Simulation summary

compound & symmetry & case & functional & remark & specific surface energy [J/m^2] & expt. \\
\hline
PrAsTe(102) & No. 62 & - & DFT-r2SCAN & - & 0.7 & - \\
Hf2Co & I4/mcm & (100) surface & DFT-r2SCAN & - & 2.1 & - \\
Ti5Sn3 & P63/mcm & (10-12) surface & DFT-r2SCAN & - & 1.5 & - \\
CuFe2GaTe4(111) & No. 121 & - & r2SCAN+rVV10 & - & 0.5 & - \\
D022 TaNi3 & I4/mmm & (110) surface, no spin & DFT-r2SCAN & - & 3.0 & - \\
phi-Mn3Al10(10-11) & - & - & DFT-r2SCAN & - & 1.5 & - \\
FeCo3(221) & No. 221 & - & DFT-r2SCAN & - & 2.7 & - \\
Y3SiTe2(103) & No. 71 & - & r2SCAN+rVV10 & - & 0.8 & - \\
K2NaAlO3 & Cmme & (010) surface & DFT-r2SCAN & - & 0.8 & - \\
hexagonal K3Sb(10-11) & - & - & DFT-r2SCAN & - & 0.2 & - \\
zinc-blende GaAs(110) & - & - & DFT-r2SCAN & - & 0.7 & surface energy = 0.86 J/m² (zinc-blende, (110) face) \\
stannite Cu2ZnSiTe4(001) & - & - & DFT-r2SCAN & may be polar & 0.9 & - \\
ScCuSi & Pnma & (112) surface & DFT-r2SCAN & - & 1.7 & - \\
Tm4Mn4Sn7(100) & No. 139 & - & DFT-r2SCAN & - & 1.0 & - \\
MoNi4As2(101) & No. 136 & no spin & DFT-r2SCAN & - & 1.1 & - \\
beta-K2SO4-type K2SeO4(013) & - & - & DFT-r2SCAN & - & 0.3 & - \\
TlGaSe2(100) & No. 140 & - & r2SCAN+rVV10 & - & 0.3 & - \\
AgZnInTe3(010) & No. 20 & - & r2SCAN+rVV10 & - & 0.5 & - \\
TiTa5C6 & C2/m & (131) surface & DFT-r2SCAN & - & 1.8 & - \\
HfNb6Mo2(203) & No. 12 & - & DFT-r2SCAN & - & 2.4 & - \\
Bi2O2(SO4) & C2/c & (20-1) surface & r2SCAN+rVV10 & - & 0.7 & - \\
Tb2PtGe3 & P6/mmm & (21-31) surface & DFT-r2SCAN & - & 1.1 & - \\
BiInO4(110) & No. 13 & - & r2SCAN+rVV10 & - & 1.2 & - \\
Ag2I3Br(100) & No. 2 & - & r2SCAN+rVV10 & - & 0.2 & - \\